Q: What does DFT-r2SCAN give for ScCoH4 [Cmcm]?
A: The crystal density is 4.19 g/cm^3, the cohesive energy per atom is 3.44 eV atom⁻¹ and the DOS(EF) is 0.047 per eV per atom.

Q: What does DFT-r2SCAN give for BaMg2Si2 [I4/mmm, no. 139]?
A: The crystal density is 3.37 g/cm^3, the energy above the convex hull of competing phases is -9 meV/atom, the cohesive energy per atom is 3.36 eV atom⁻¹ and the DOS(EF) is 0.15 per eV per atom.

Q: What does DFT-PBEsol give for LiCu9Zn7Al2 [R3m]?
A: The crystal density is 7.67 g/cm^3 and the DOS(EF) is 0.24 per eV per atom.

Task: estimate the DFT-r2SCAN result for Ag2Ba [P6/mmm, no. 191].
Answer: crystal density 6.55 g/cm^3, cohesive energy per atom 2.88 eV atom⁻¹ and DOS(EF) 0.35 per eV per atom

Q: What does DFT-r2SCAN give for CsSnF3 [Pm-3m]?
A: The crystal density is 4.83 g/cm^3, the energy above the convex hull of competing phases is 136 meV/atom and the cohesive energy per atom is 3.89 eV atom⁻¹.

Task: estimate the DFT-r2SCAN result for H3NO6Sr2 [P-62m, no. 189].
Answer: crystal density 3.57 g/cm^3, energy above the convex hull of competing phases -21 meV/atom and cohesive energy per atom 4.40 eV atom⁻¹

Q: What does DFT-r2SCAN give for MgP2W [P63/mmc, no. 194]?
A: The crystal density is 6.90 g/cm^3, the energy above the convex hull of competing phases is 16 meV/atom and the cohesive energy per atom is 4.68 eV atom⁻¹.

Q: What does r²SCAN+rVV10 give for Ba2SrO3 [Immm]?
A: The crystal density is 5.79 g/cm^3, the energy above the convex hull of competing phases is 21 meV/atom and the cohesive energy per atom is 5.37 eV atom⁻¹.